alpha-quartz silica, vacancy on the oxygen sublattice adjacent to substitutional tin on the silicon site, net spin 0 μB at charge 0 and 1 μB at charge -1 by DFT-r2SCAN (remark: from an extrapolated curve; such barriers missed their lab check, and real ones can be far lower) -> classical electron capture barrier at charge 0 from the configuration coordinate diagram 0.05 eV, activation barrier for capture of an electron at charge 0, Marcus model 0.03 eV, ΔEb for h⁺ capture (Marcus), initial charge state -1 2.22 eV
4H-silicon carbide in P6_3mc, #186, substitutional copper on the silicon site, on the hexagonal site of Si, net spin 2 μB at charge +1 and 3 μB at charge 0 by HISS (remark: the spin is unsure; such barriers missed their lab check, and real ones can be far lower) -> classical barrier to hole trapping by the defect in charge state 0, from configuration-coordinate curves 0.00 eV, ΔEb for h⁺ capture (Marcus), initial charge state 0 0.01 eV
wurtzite gallium nitride, substitutional silicon on the nitrogen site, net spin 1 μB at charge +4 and 0 μB at charge +3, in a metastable form at charge +4 by DFT-HSE06 (remark: it has rearranged away from the named sites; one charge is never the lowest (negative U); the same atoms are lower as another defect; an unsure charge correction; from an extrapolated curve; such barriers missed their lab check, and real ones can be far lower) -> classical electron capture barrier at charge +4 from the configuration coordinate diagram 1.57 eV
monoclinic IGZO in P2/m, #10, substitutional nitrogen on the oxygen site, with its cations ordered, on the O site with 2 Ga + 2 Zn neighbours at a mean 1.99 Å, net spin 2 μB at charge +1 and 1 μB at charge 0, in a metastable form at charge 0 by DFT-r2SCAN (remark: one charge is never the lowest (negative U); such barriers missed their lab check, and real ones can be far lower) -> classical electron capture barrier at charge +1 from the configuration coordinate diagram 0.38 eV